We ran r2SCAN meta-GGA on an H atom (neighbours In at 1.90 Å (which has 3 O), In at 2.00 Å (5 O); nearest O at 2.80 and 2.85 Å) at an O vacancy holding one H (charge 0; as H on metal; the missing O was bonded to 3 In; nearest metals In at 1.8 Å, In at 2.3 Å, In at 2.3 Å, Zn at 3.1 Å and In at 3.5 Å) in amorphous In-Zn mixed oxide with a molar In-to-Zn ratio of 2:1 (remark: not checked against measurements; a learned potential made the glass; it may ionize in a larger cell; this form is never the stable one in HSE06) and found that its ¹H isotropic hyperfine coupling constant is 229 MHz, its weakest principal hyperfine coupling to the hydrogen-1 nucleus is 225 MHz, its intermediate-magnitude principal value of the ¹H hyperfine tensor is 225 MHz and its principal value of A(¹H) with the largest magnitude is 237 MHz.